According to r2SCAN+rVV10, a ferroelectric Pca2_1 Hf0.5Zr0.5O2(001) film sandwiched between Ti-terminated TiN(111) electrodes under short-circuit conditions (8 cation planes thick, ordered alloy, rock-salt TiN strained to fit the film, abrupt single-domain model, polarization counted from cubic fluorite, with 1/2 O added for each outermost cation at its top interface, polarized away from the top interface, at the interface that the polarization points away from) (remark: not checked against measurements; the film became distorted at an interface) has a surface density of contacts between the film's Zr and the electrode's Ti of 12.6 per nm², a closest Zr(film)···Ti(electrode) contact of 3.03 Å and an avg. contact length, film Zr to electrode Ti of 3.46 Å.